Calculated properties

Compound & Symmetry & Theory & Electronic DOS in a window of about ±0.4 eV centered on the Fermi energy [states/eV per atom] \\
\hline
Zn$_2$CuAu & No. 59 & DFT-r2SCAN & 0.252 \\